Crystal  Case  Method  Remark  Result
Cu₂O(100) with a bridging OH density of 5.6 nm⁻², as a model of the native oxide on Cu  reaction [C2H5O]* + HfCl4 → Cl* + [C2H5O]HfCl3 at a full inhibitor layer of ethanol (bound by EtOH + OH* → C2H5O* + H2O; 5.6 per nm²), less one molecule per cell,, 1.43 nm² supercell  optB88-vdW//r²SCAN+rVV10  not checked against measurements; other bonds change too  ΔE, separated reactants → separated products -0.36 eV
Mg_Al defect 2.7 Å beneath the Al-terminated (110) surface of γ-TiAl  reference cell for Miller indices: 4 atoms  r²SCAN+rVV10 on rescaled rev-vdW-DF2 geometries  the same calculation in rev-vdW-DF2 missed its lab check on pure metals; the slab may have a lower magnetic state  substitution energy E_sub (Mg on the Al site, elemental solid reference states) 1.42 eV; energy change on moving the impurity to this site from an equivalent site 5.5 Å below the surface -0.07 eV
bare Ir(111) surface  C atom (in C2H6N; bonded to 3 H and N; one of 2 alike) of reacted ZrCp(NMe2)3 (split into C9H17N2Zr (on Ir) and C2H6N (on Ir)), θ = 0.98 nm⁻²  r²SCAN ΔSCF on r²SCAN+rVV10 geometries  its lab check passed, but had no case like this; other products may be lower  C 1s core-level binding energy relative to E_F (calibrated against one experimental peak) 285.07 eV
reaction Co(CH3CH(CH3)NC(CH2)NCH(CH3)CH3)(iPr-amd)* → Co(iPr-amd)* + CH3CH(CH3)NC(CH2)NCH(CH3)CH3* on Si-terminated CoSi2(111)  iPr-amd: N,N'-diisopropylacetamidinate  RPBE//rev-vdW-DF2  -  forward activation barrier from the adsorbed reactant 0.45 eV